aqueous conversion of [Ce(C2H5O7P2)(OH)(H2O)4] (dodecahedral, singlet, ligand bound by 3 phosphoryl O, protonated at alcohol O and phosphoryl O) to [Ce(C2H5O7P2)(OH)(H2O)4] (square antiprismatic, singlet, ligand bound by 1 alcohol O and 2 phosphoryl O, protonated at phosphoryl O ×2), ligand, in any protonation state: 1-hydroxyethane-1,1-diphosphonate by ωB97M-V/SMD//B3LYP-D4 with no outer waters (remark: not checked against measurements) -> standard Gibbs energy change at 25 °C 1.4 kJ mol⁻¹
aqueous conversion of [Hg(C2O4)2(H2O)2]²⁻ (distorted square pyramidal, singlet, ligand bound by 3 carboxyl O) to [Hg(C2O4)2(H2O)]²⁻ (square pyramidal, singlet, ligand bound by 4 carboxyl O), balanced by liquid water; ligand, in any protonation state: oxalate by LC-ωPBE-D3(BJ)/SMD//B3LYP-D4 with no outer waters (remark: not checked against measurements) -> standard Gibbs energy change at 25 °C -21.1 kJ mol⁻¹
aqueous conversion of [Hf(C3H4O3)(H2O)6]²⁺ (dodecahedral, singlet, ligand bound by 1 alcohol O and 1 carboxyl O) to [Hf(C3H5O3)(OH)(H2O)5]²⁺ (dodecahedral, singlet, ligand bound by 1 alcohol OH and 1 carboxyl O, protonated at coordinated alcohol O), balanced by liquid water; ligand, in any protonation state: L-lactate by ωB97M-V/SMD//B3LYP-D4 with no outer waters (remark: not checked against measurements) -> standard Gibbs energy change at 25 °C 4.9 kJ mol⁻¹
the aqueous conversion of [Hf(C2H4NO2)(OH)2(H2O)3]⁺ (pentagonal bipyramidal, singlet, ligand bound by 1 amine N and 1 carboxyl O) to [Hf(C2H5NO2)(OH)3(H2O)2]⁺ (octahedral, singlet, ligand bound by 1 carboxyl O, protonated at amine N), balanced by liquid water; ligand, in any protonation state: glycinate by ωB97M-V/SMD//B3LYP-D4 with 12 explicit outer waters and a learned potential's vibrations (remark: not checked against measurements; unsure by about 10 kJ/mol) -> standard Gibbs energy change at 25 °C 34.0 kJ mol⁻¹
aqueous conversion of [Zr(H3SiO4)(OH)2(H2O)3]⁺ (octahedral, singlet, ligand bound by 1 O, protonated at O ×3) to [Zr(H3SiO4)(OH)2(H2O)5]⁺ (dodecahedral, singlet, ligand bound by 1 O, protonated at O ×3), balanced by liquid water; ligand, in any protonation state: silicate by ωB97M-V/SMD//B3LYP-D4 with 12 explicit outer waters and a learned potential's vibrations (remark: not checked against measurements; unsure by about 10 kJ/mol) -> standard Gibbs energy change at 25 °C 11.0 kJ mol⁻¹
the aqueous conversion of [WO2(C2H4NO2)(OH)2]⁻ (distorted octahedral, singlet, ligand bound by 1 O on N and 1 carbonyl O, protonated at amide N) to [WO2(C2H3NO2)(OH)]⁻ (trigonal bipyramidal, singlet, ligand bound by 1 O on N and 1 carbonyl O), balanced by liquid water; ligand, in any protonation state: acetohydroxamate by PBE0-D3(BJ)/SMD//B3LYP-D4 with no outer waters (remark: not checked against measurements) -> standard Gibbs energy change at 25 °C 7.0 kJ mol⁻¹
aqueous conversion of [WO2(C2H2O3)(OH)]⁻ (distorted square pyramidal, singlet, ligand bound by 1 alcohol O and 1 carboxyl O) to [WO(C2H2O3)(OH)3]⁻ (octahedral, singlet, ligand bound by 1 alcohol O and 1 carboxyl O), balanced by liquid water; ligand, in any protonation state: glycolate by PBE0-D3(BJ)/SMD//B3LYP-D4 with no outer waters (remark: not checked against measurements) -> standard Gibbs energy change at 25 °C 26.4 kJ mol⁻¹
aqueous conversion of [Cd(C6H4O2)2(H2O)2]²⁻ (octahedral, singlet, ligand bound by 4 phenolic O) to [Cd(C6H4O2)2]²⁻ (tetrahedral, singlet, ligand bound by 4 phenolic O), balanced by liquid water; ligand, in any protonation state: catecholate by ωB97M-V/SMD//B3LYP-D4 with 12 explicit outer waters and a learned potential's vibrations (remark: not checked against measurements; unsure by about 10 kJ/mol) -> standard Gibbs energy change at 25 °C 16.0 kJ mol⁻¹
the aqueous conversion of [Sc(C6H5O2)(H2O)6]²⁺ (pentagonal bipyramidal, singlet, ligand bound by 1 phenolic O, protonated at phenolic O) to [Sc(C6H5O2)(H2O)6]²⁺ (capped trigonal prismatic, singlet, ligand bound by 1 phenolic O, protonated at phenolic O), ligand, in any protonation state: catecholate by ωB97M-V/SMD//B3LYP-D4 with 12 explicit outer waters and a learned potential's vibrations (remark: not checked against measurements; unsure by about 10 kJ/mol) -> standard Gibbs energy change at 25 °C 12.0 kJ mol⁻¹
the aqueous conversion of [Mn(C2H7NO)(OH)(H2O)3]⁺ (octahedral, sextet, ligand bound by 1 alcohol OH and 1 amine N, protonated at coordinated alcohol O) to [Mn(C2H7NO)(OH)(H2O)2]⁺ (trigonal bipyramidal, sextet, ligand bound by 1 alcohol OH and 1 amine N, protonated at coordinated alcohol O), balanced by liquid water; ligand, in any protonation state: ethanolamine by PBE0-D3(BJ)/SMD//B3LYP-D4 with no outer waters (remark: not checked against measurements) -> standard Gibbs energy change at 25 °C -5.2 kJ mol⁻¹